DFT results

formula; space group; method; result
HgGa2Po4; I-4; DFT-r2SCAN; r2SCAN band gap without spin-orbit coupling 0.15 eV
Mg2AlSn; P21/m; DFT-r2SCAN; "aluminum 3p density of states at the Fermi energy per eV per aluminum atom 0.34; tin 5s density of states at the Fermi energy per eV per tin atom 0.040; tin 5p density of states at the Fermi energy per eV per tin atom 0.27"
KCu2VCl8; P-1; r2SCAN+rVV10; splitting between the top valence band and the next same-spin band 0.24 eV
orthorhombic CdSnSbP; I2_12_12_1; r2SCAN+rVV10; E_form -0.06 eV atom⁻¹
Zr3Ru2RhGa3; P-62m; DFT-r2SCAN; resistivity × MFP, worst axis 20.8 ×10⁻¹⁶ Ω m²
monoclinic NiIBr4; C2/c; r2SCAN+U+rVV10; N(EF) including spin-orbit coupling 0.41 per eV per atom
ZrTaC; C2/m; DFT-r2SCAN; "plasma frequency ωp 3.33 eV; Fermi velocity vF (rms) 3.32 ×10⁵ m/s; ρλ 16.6 ×10⁻¹⁶ Ω m²; minimum plasma frequency 2.97 eV; ωp,max 3.66 eV; ρλ along the most favorable axis 13.8 ×10⁻¹⁶ Ω m²"
monoclinic lanthanum cobalt hafnium oxide La2CoHfO6; P2_1/c; r2SCAN+U; "B/G ratio 2.42; compressional wave velocity 5.67 km s⁻¹; transverse sound velocity 2.93 km s⁻¹; Debye sound velocity vD 3.28 km s⁻¹; TD 412 K; κL,min 1.1 W/m·K"
tetragonal terbium manganese oxide TbMnO4; I4_1/amd; r2SCAN+U; "mh (∥ ab) 5.0 m_0; hole effective mass along [001] 4.9 m_0"
monoclinic potassium manganese neptunium telluride KMnNpTe3; P2_1/m; r2SCAN+rVV10; "occupied Np 5f band centre relative to the VBM -0.93 eV; 5s orbital population per Te atom (occupied states) 1.7; occupied Te 5s band centre relative to the VBM -11.03 eV; 5p orbital population per Te atom (occupied states) 4.7; occupied Te 5p band centre relative to the VBM -2.57 eV"
orthorhombic intermetallic Sr2Ni2In; Cmmm; DFT-r2SCAN; "Im ε_inter at ħω = 0.5 eV 49; Im ε_inter at ħω = 0.75 eV 30; Im ε_inter at ħω = 1 eV 25; Im ε_inter at ħω = 1.25 eV 21; Im ε_inter at ħω = 1.5 eV 19; Im ε_inter at ħω = 2 eV 15"
monoclinic potassium lanthanum actinium telluride K2LaAcTe4; P2/m; r2SCAN+rVV10; energy spacing of the two uppermost valence bands 0.00 eV
orthorhombic lutetium platinum silicide LuPt2Si; Pnma; DFT-r2SCAN; "5d orbital population per Lu atom (occupied states) 2.2; EF-referenced center of mass of the occupied Lu 5d partial DOS -3.48 eV; 4f orbital population per Lu atom (occupied states) 14; EF-referenced center of mass of the occupied Lu 4f partial DOS -4.92 eV; 5d orbital population per Pt atom (occupied states) 9.0; EF-referenced center of mass of the occupied Pt 5d partial DOS -4.02 eV"
triclinic C14H10O2; P-1; r2SCAN+rVV10; "hole mass along an axis tilted 6° from [01−1] 1.4 m_0; hole mass along an axis tilted 13° from [011] 6.0 m_0; hole effective mass at 14° from the a* axis 9.8 m_0"
tetragonal CsRbH2Cl4; I422; r2SCAN+rVV10; "effective mass of electrons in the (001) plane 0.47 m_0; electron m* (∥ c) 0.42 m_0"
orthorhombic barium thioaluminate; Cccm; r2SCAN+rVV10; electron band mass 0.67 m_0